Computed values

| Compound | Space group | System | Functional | Remark | Electron affinity χ [eV] |
|---|---|---|---|---|---|
| (11-20)-oriented CsNiCl3-type RbCoCl3 surface | - | thickness t = 6.9 Å | r²SCAN+rVV10 | doubtful: the run may have ended in a false, metastable or unconverged electronic or spin state | 4.80 |
| (1 0 0)-oriented PbCdSnTe3 surface | No. 44 | thickness t = 4.4 Å | HSEsol+SOC | - | 3.64 |
| Ga4NP2Sb | P3m1 | (11-20) surface, 3.8 Å film | HSE06 | - | 3.32 |
| (0 0 1)-oriented TiGeO4 surface | No. 14 | thickness t = 9.8 Å | GGA-PBEsol | - | 4.87 |
| (1 0 0)-oriented Pb3CdS4 surface | No. 44 | thickness t = 6.1 Å | HSE06 | - | 4.16 |
| (1 1 0)-oriented Cs2ZrCl6 surface | No. 225 | thickness t = 14.6 Å | GGA-PBEsol | - | 3.61 |
| (1 0 0)-oriented ordered Si0.5Sn0.5 surface | No. 5 | 3.8 Å film with H-terminated surfaces | r²SCAN | - | 2.64 |
| (0 0 1)-oriented TlCl surface | No. 225 | thickness t = 9.5 Å | r²SCAN | - | 2.60 |
| (0 0 1)-oriented KHSe3 surface | No. 2 | thickness t = 18.9 Å | TASK | - | 3.51 |
| (1 0 0)-oriented Cu2MnSiS4 surface | No. 121 | thickness t = 10.6 Å | r²SCAN | - | 5.62 |
| (1 0 0)-oriented Ba2InO3Cl surface | No. 129 | thickness t = 10.5 Å | vdW-DF | - | 2.73 |
| (0 0 1)-oriented LuVO4 surface | No. 13 | thickness t = 7.6 Å | HSE06 | - | 4.46 |
| UO2F2 | No. 166 | sheet, 1L | LDA+SOC | - | 7.06 |
| Si | C2/m | (110) surface, 10.8 Å film, hydrogen-capped | r²SCAN+rVV10 | - | 3.37 |
| (1 0 0)-oriented Cs3AgF4 surface | No. 71 | thickness t = 4.0 Å | GGA-PBEsol | - | 0.92 |
| (1 1 0)-oriented Gd2Ge2O7 surface | No. 12 | thickness t = 16.6 Å | HSEsol | - | 2.32 |
| (1 0 0)-oriented Pb4SnSe5 surface | No. 12 | thickness t = 6.2 Å | GGA-PBEsol | - | 4.00 |
| (1 0 0)-oriented ordered Mg0.5Hg0.5Se surface | No. 33 | thickness t = 3.7 Å | GGA-PBEsol | - | 3.88 |
| (0 1 0)-oriented ScBi3O6 surface | No. 14 | thickness t = 6.2 Å | r²SCAN+rVV10 | - | 3.16 |
| BeCdSSe | P3m1 | (11-20) surface, 9.5 Å film | r²SCAN+rVV10 | - | 3.46 |
| BiAsS3 | Pnma | (001) surface, 6.5 Å film | GGA-PBEsol | - | 4.61 |
| (0 0 1)-oriented ordered Mg0.2Cd0.8O surface | No. 87 | thickness t = 6.9 Å | r²SCAN+D3(BJ) | - | 4.15 |
| (1 0 0)-oriented CdZn2SSe2 surface | No. 119 | thickness t = 6.0 Å | GGA-PBEsol | - | 3.94 |
| (0 1 0)-oriented Ga3Al2P4Sb surface | No. 8 | thickness t = 7.9 Å | GGA-PBEsol | doubtful: the cell isn't fully relaxed | 4.28 |
| (0 1 0)-oriented Pb4O2SBr2 surface | No. 12 | thickness t = 8.1 Å | HISS | - | 2.72 |
| (1 1 0)-oriented InSnI3 surface | No. 12 | thickness t = 17.2 Å | SOGGA | - | 3.76 |
| Cu2HgSiS3Se | Cm | (010) surface, 3.9 Å film | MS0 | - | 4.33 |
| InAlS3 | - | Se dopant on a S site (site 1 of 3) in a sheet, 1 in every 24 substituted | LDA | - | 4.98 |
| CuInS2 | - | (010) film, around 8 Å in thickness, indices relative to the ordered structure's axes, outermost S exchanged for O | HISS | - | 3.88 |
| WSTe | No. 160 | sheet, 1L | MGGAC | doubtful | 4.63 |
| CuZrF6 | C2/m | (100) surface, 8.6 Å film | PBEsol+U | - | 7.15 |
| Bi2S2Te | R3m | sheet, 2 layers | LDA | doubtful | 6.19 |